Computed values

| Formula | Symmetry | System | Functional | Result |
|---|---|---|---|---|
| Co2Sb2O5 | Pbam | - | r2SCAN+U+rVV10 | energy of formation -1.3 eV per atom |
| GaAl2MoTe6 | P1 | - | r2SCAN+rVV10 | net moment 0.0 μB per atom |
| Sr2Ag2BiAs | Pmmn | start: HSE06 | G0W0@HSE06 with spin-orbit coupling | margin of the class by G0W0 0.20 eV; inversion energy by G0W0 (negative if inverted) -0.20 eV; lasting inversion energy by G0W0 -0.20 eV |
| Mn2FeOsO6 | R3 | - | r2SCAN+U | bulk modulus 164 GPa |